First-principles data

1. AgCuCl6 (silver copper chloride) (space group R-3): HISS volume 22.7 Å^3/atom
2. In4GaAs2Sb3 (space group R3m): optB88-vdW (remark: doubtful: it includes the strain energy of another functional's geometry) ΔH_f -0.12 eV atom⁻¹